First-principles data

DFT (r2SCAN) run on GaAs, substitutional Se on the As site, charge +1 finished: Se–Ga distance to the 4 nearest Ga neighbors = 2.57 angstrom, spring constant along the Se–Ga axis for each of the 4 nearest Ga atoms = 2.7 eV/Å²